DFT results

| formula | symmetry | case | theory | DOS within ~0.4 eV of EF [states/eV per atom] | energy relative to the unstrained structure [meV atom⁻¹] | shearing stress (τ) [GPa] |
|---|---|---|---|---|---|---|
| monoclinic Be4HfTi3Si4 | P2/m | applied [010]–[001] shear of +3% | PBEsol | 0.276 | 4.784 | 3.992 |